DFT results

tetragonal titanium trialuminide (I4/mmm, no. 139), vacancy-mediated migration of Mg, substitutional on the Al site, paired with an Al vacancy, chemical potentials limited by the elemental phases or spontaneous vacancy formation, competing compounds neglected; PBEsol on r2SCAN geometries (remark: the same calculation in r2SCAN missed its lab check; an upper bound; diffusion in real samples may be far faster); E$_{a}$ for diffusion, equilibrium c$_{v}$, Ti-rich 2.78 eV; E$_{a}$ for diffusion, equilibrium c$_{v}$, Al-rich 3.32 eV
Al3Sc (Pm-3m), Mg migration by the vacancy mechanism, on Al's site, paired with a vacancy of Al, rich limits set by the pure elements or spontaneous vacancies, ignoring other compounds; optB86b-vdW on r2SCAN geometries (remark: the same calculation in r2SCAN missed its lab check; diffusion in real samples may be far faster); E$_{a}$ for diffusion, equilibrium c$_{v}$, Al-rich 2.44 eV; E$_{a}$ for diffusion, equilibrium c$_{v}$, Sc-rich 1.80 eV